Computed values

Q: What does HSE06 hybrid DFT give for substitutional fluorine on the nitrogen site adjacent to substitutional arsenic on the nitrogen site (F_N–As_N) in GaN (charge +1, spin 1/2, about C1 symmetry, nucleus: F with 3 Ga at 1.99 to 2.29 Å, part of the defect, 2.54 Å from the atom with the most spin) (remark: this charge is never the stable one; in a test radical the isotropic part was over 25% off the all-electron value)?
A: The a_iso(¹⁹F) is 968 MHz and the ¹⁹F dipolar hyperfine coupling T (A∥ = A_iso + 2T) is 100 MHz.

Task: estimate the PBEsol on HSE06 geometries result for substitutional yttrium on the germanium site adjacent to substitutional fluorine on the oxygen site (Y_Ge–F_O) in hexagonal GeO₂ (charge +1, spin 1/2, about C1 symmetry, nucleus: F with 1 Ge at 1.82 Å and 1 Y at 2.19 Å, part of the defect, 2.94 Å from the atom with the most spin) (remark: in a test radical the isotropic part was over 25% off the all-electron value).
Answer: a_iso(¹⁹F) -5.03 MHz and ¹⁹F dipolar hyperfine coupling T (A∥ = A_iso + 2T) 1.93 MHz